Computed values

Crystal; Space group; Functional; E(VB) − E(VB−1) [eV]
In2SiClF5; I4mm; DFT (r2SCAN); 0.00
uranyl dichloride (UO2Cl2); Pnma; DFT (r2SCAN); 0.06
ordered GeSe0.5S1.5; Cm; r²SCAN+rVV10; 0.35
strontium lanthanum selenide (SrLa2Se4); Pnma; r²SCAN+rVV10; 0.00
PdCr(NH3)4O4; I4_1/amd; r²SCAN+rVV10; 0.00
LiLaOTe; P4/nmm; DFT (r2SCAN); 0.00
PmSmTb2N4; P2/m; DFT (r2SCAN); 0.00
C8H8HoNO9; P-1; r²SCAN+rVV10; 0.11
RbNaAsS3; C2/m; r²SCAN+rVV10; 0.11
Rb2AgCdCl5; Cmc21; r²SCAN+rVV10; 0.00
barium copper phosphide (BaCuP); I4_1md; DFT (r2SCAN); 0.35
CsNa2PSe4; I-42m; r²SCAN+rVV10; 0.02
NaLaTi2O6; R3; DFT (r2SCAN); 0.01
nickel silicide (NiSi64); R-3m; DFT (r2SCAN); 0.00
C12H12AgN3O5; P-1; r²SCAN+rVV10; 0.04
CsSbBrF3; P-1; DFT (r2SCAN); 0.10
ordered Ba0.5Ca1.5Ge; Pmc2_1; DFT (r2SCAN); 0.08
Rb6O(PO4)Cl; F-43m; DFT (r2SCAN); 0.00
calcium magnesium fluoride (CaMgF4); C2/c; DFT (r2SCAN); 0.03
Rb3As2Br6Cl3; P-3m1; r²SCAN+rVV10; 0.76
cesium lanthanum iodide (Cs3LaI6); P4_2/m; r²SCAN+rVV10; 0.00
silver iridium telluride (AgIrTe2); R-3m; r²SCAN+rVV10; 0.00
C6H5N5; P-1; r²SCAN+rVV10; 0.00
C10H20I2Si2; P-1; r²SCAN+rVV10; 0.17